formula, space group, case, method, remark, isotropic ⁹¹Zr hyperfine coupling a [MHz]
monoclinic ZrO2, P21/c, "vacancy of Zr, charge -1, spin 1/2, about C1 symmetry, nucleus: Zr with 7 O at 1.92 to 2.75 Å, 2.75 Å from the atom with the most spin", r2SCAN on HSE06 geometries, the state is in doubt; the isotropic part is numerically unsure by about 3 MHz; the isotropic part lacks core polarization; in a test radical the isotropic part was over 25% off the all-electron value, 2.56
ordered Hf₀.₅Zr₀.₅O₂, "Pc, monoclinic", "O monovacancy neighboring Al incorporated on the Zr sublattice, polar orthorhombic phase, Hf and Zr in alternate (001) planes, charge +2, spin 1/2, on the O site with 2 Hf and 2 Zr at a mean 2.19 Å, about C1 symmetry, nucleus: Zr with 7 O at 2.04 to 2.29 Å, 3.69 Å from the atom with the most spin", HSE, the isotropic part is numerically unsure by about 3 MHz; the isotropic part lacks core polarization, 3.12